Calculated properties

Formula & Case & Method & Remark & Result \\
\hline
GaN(0001) with OH (θ = 0.75) and H2O (θ = 0.25) coadsorbed on separate surface Ga atoms & etch step *Ga + *OH + HF(g) + NH3(g) → *Ga-F + H2O(g) + NH3(g) (HF turning OH into H2O, with NH3 as the proton's relay), cell area 1.05 nm² & ωB97M-V//r2SCAN+rVV10 & not checked against measurements; a barrierless path may exist; a higher saddle may lie on the way; the polar slab has an unscreened field; the saddle covers only a later part of the step; the saddle may be that of another motion; the surface is metastable, as it has a lower form & E_act relative to an intermediate state 0.28 eV; ETS − E_separated reactants -0.93 eV; overall activation energy with desorption included, taken as the largest climb from any state to a later one 1.21 eV \\
hydroxylated bixbyite In2O3(111) with 3.4 bridging OH/nm² & reaction (O)2InMe* + H2O → (O)2In(OH)* + CH4 (co-reactant's ligand exchange; following O-H* + InMe3 → O-InMe2* + CH4 and then O-H* + O-InMe2* → (O)2InMe* + CH4; the grafted In is bonded to three O of the surface), surface supercell of 1.78 nm² & transition-state theory on ωB97M-V//r2SCAN+rVV10 & r2SCAN+rVV10 missed its lab check on barriers; the barrier may be largely the molecule's release from another site & log10 r (r in s⁻¹ per free site), from the gas phase at 1 Torr and 100 °C -12.5; log10 r (r in s⁻¹ per free site), from the gas phase at 1 Torr and 200 °C -9.4; log10 r (r in s⁻¹ per free site), from the gas phase at 1 Torr and 300 °C -7.3; log10 r (r in s⁻¹ per free site), from the gas phase at 1 Torr and 400 °C -5.9; log10(k/s⁻¹) from the adsorbed state at 100 °C -12.3; log10(k/s⁻¹) from the adsorbed state at 200 °C -6.8 \\
amorphous In-Zn oxide (In:Zn = 1:3) & O atom (bonded to 3 Zn; to 4 Zn without the defect; 2.90 Å from the defect) at an O vacancy with one H 3.4 Å away (charge -1; as H on metal; the missing O was bonded to 4 Zn; the metals nearest to the vacant site are In at 1.8 Å, Zn at 1.9 Å, Zn at 1.9 Å, Zn at 2.7 Å and Zn at 3.1 Å) & r²SCAN & not checked against measurements; a learned potential made the glass; it may ionize in a larger cell; metals trap two of the electrons, and in HSE06 such forms are almost never as stable as charge +1; without the cell's charged background, about 0.2 eV higher per unit of positive charge; with the core hole its sign may differ & initial-state O 1s core-level shift (CLS) from the mean O binding energy in the defect-free film -0.38 eV; initial-state ΔBE(O 1s) vs. the same atom without the defect -0.40 eV \\
bare m-HfO2(001) surface & etch step *HfBr + HBr(g) → *HfBr-Br + H (on 1 O), where Br is shared with Hf (HBr splitting its H-Br bond; once the site has reacted with 1 HBr), cell area 1.06 nm² & r2SCAN+rVV10 & the surface is metastable, as it has a lower form & zero-point energy contribution to the adsorption energy prior to reaction 0.05 eV; ΔZPE of reaction (separated reactants → product) 0.17 eV \\
gaseous SiH2(NCO) & name: dihydrido(isocyanato)silicon & binary-encounter-Bethe (BEB) theory on G0W0 levels//ωB97X-D3(BJ) & not checked against measurements & E(σ_max) for electron-impact ionization 76 eV \\
initially bare In0.5Ga0.5As(110), after adsorbing 4.1 Cl per nm² & reaction Cl(g) → Cl(surface), 1.46 nm² cell & rev-vdW-DF2//r2SCAN+rVV10 & r2SCAN+rVV10 missed its lab check on metals; a rebuilt layer, which a real surface needn't reach; the alloy is an ordered stand-in & average ΔE of reaction over the coverage range from zero to the present coverage -3.14 eV \\
CH2C(C)OH* → CHC(C)OH* + H* on Ir(100) & - & r2SCAN+rVV10//rev-vdW-DF2 & not checked against measurements & ΔE of reaction with adsorbates at infinite separation -0.36 eV \\
ZnO(0001) (wurtzite, hydroxylated, 5.6 bridging OH/nm²) & N atom (in C6H16NSi; bonded to 2 C and Si) of reacted SiH3(NiPr2) (split into C6H16NSi (on O) and H (on Zn)), coverage 0.92 × 10¹⁴ cm⁻² & HSE06 ΔSCF on r2SCAN+rVV10 geometries & its lab check passed, but had no case like this; the slab has an unscreened polarization field; the slab's own field lowers the top's lines by roughly 0.2 eV against the substrate's; other products may be lower & N 1s core-level binding energy (CLBE, from the surface's pre-adsorption vacuum level, aligned to one measured peak) 401.62 eV \\